Simulation summary

- Hf5Ta2C7 (C2/m), B substituting for C (site 4 of 4), 1 in 21: GGA-PBEsol substitution energy 1.05 eV
- BaSrRhGe (R3m, No. 160), Hf-for-Sr substitution (Hf_{Sr}), sublattice concentration 1/7: r2SCAN+SOC (remark: doubtful: it includes the strain energy of another functional's geometry) substitution energy 0.72 eV
- wadsleyite (magnesium orthosilicate), Pt-for-Si substitution (Pt_{Si}), sublattice concentration 1/8: GGA-PBEsol substitution energy 10.43 eV
- TaMoRu3Pt3 (P-6m2), Ni substituting for Ru, 1 in 9: HSE06 (remark: doubtful: it includes the strain energy of another functional's geometry) substitution energy 0.32 eV
- RbKAuP (Ama2, No. 40), Si-for-P substitution (Si_{P}), sublattice concentration 1/8: GGA-PBEsol substitution energy 1.59 eV
- YMnRuC₂ (I4̄m2, No. 119), Co-for-Ru substitution (Co_{Ru}), sublattice concentration 1/5: SOGGA (remark: doubtful: it includes the strain energy of another functional's geometry) substitution energy -0.99 eV
- BaSr2Sc2O6 (I4/mmm), Bi substituting for Sr, 1 in 6: PET-OMat-S+D3(BJ) (machine-learned potential) substitution energy 4.79 eV
- Zn₇S₄Te₃ (R3m, No. 160), Se-for-Te substitution (Se_{Te}) (site 1 of 3), sublattice concentration 1/9: r²SCAN substitution energy -0.84 eV
- SrRhZnIn (R3m), Pt substituting for Rh, 1 in 8: GGA-PBEsol substitution energy -0.80 eV
- SrAu₂ZnSn (I4̄m2, No. 119), Co-for-Zn substitution (Co_{Zn}), sublattice concentration 1/5: LDA (remark: doubtful: it includes the strain energy of another functional's geometry) substitution energy 1.33 eV
- β-tungsten monoboride (Cmcm, No. 63), Zr-for-W substitution (Zr_{W}), sublattice concentration 1/14: r²SCAN substitution energy -1.08 eV
- bismuth disulfide (BiS₂) (C2/m, No. 12), Te-for-Bi substitution (Te_{Bi}) (site 1 of 2), sublattice concentration 1/12: r2SCAN+rVV10 (remark: doubtful: it includes the strain energy of another functional's geometry) substitution energy 2.01 eV
- Cr₃Mn₃Te₈ (R3̄m, No. 166), Fe-for-Mn substitution (Fe_{Mn}) (6-fold site), sublattice concentration 1/6: r2SCAN+rVV10 substitution energy 1.36 eV
- tin(II) sulfide (SnS) (P4/m, No. 83), Te-for-S substitution (Te_{S}) (site 1 of 2), sublattice concentration 1/16: HSE06 (remark: doubtful: it includes the strain energy of another functional's geometry) substitution energy 0.44 eV
- Ca2MgO3 (P-3m1), S substituting for O (next to 3 Ca and 3 Mg), 1 in 12: GGA-PBEsol substitution energy 3.40 eV
- Sc2SbBi (P63/mmc), Cd substituting for Sc, 1 in 16: HSE06 (remark: doubtful: it includes the strain energy of another functional's geometry) substitution energy 2.70 eV
- InGa₃N₂As₂ (R3m, No. 160), P-for-N substitution (P_{N}) (next to 3 Ga and 1 In), sublattice concentration 1/8: SCAN+rVV10 (remark: doubtful: it includes the strain energy of another functional's geometry) substitution energy -1.11 eV
- breyite (calcium metasilicate) (P1̄, No. 2), S-for-O substitution (S_{O}) (site 1 of 9), sublattice concentration 1/36: HSE06 (remark: doubtful: it includes the strain energy of another functional's geometry) substitution energy 3.90 eV
- A15 niobium-germanium, Cd-for-Nb substitution (Cd_{Nb}), sublattice concentration 1/24: GGA-PBEsol substitution energy 0.85 eV
- Ba2MgAs2 (Cmc21), Rb substituting for Ba (7-fold site), 1 in 12: HSE06 substitution energy 2.80 eV
- SrLa₅In₄ (P4/mmm, No. 123), Cd-for-In substitution (Cd_{In}) (site 2 of 2), sublattice concentration 1/16: GGA-PBEsol substitution energy 0.42 eV
- BaCa₂Mg₂Sn₂ (R3̄m, No. 166), Zn-for-Mg substitution (Zn_{Mg}), sublattice concentration 1/8: optB88-vdW (remark: doubtful: it includes the strain energy of another functional's geometry) substitution energy -0.27 eV
- Ca₂AuAg (Fm3̄m, No. 225), Pd-for-Au substitution (Pd_{Au}), sublattice concentration 1/8: PET-MAD-S 1.6 (machine-learned potential) substitution energy 0.26 eV
- AgSn₂As₃ (Cc, No. 9), Ge-for-As substitution (Ge_{As}) (site 1 of 3), sublattice concentration 1/18: PET-OMAD-S (machine-learned potential) substitution energy 0.36 eV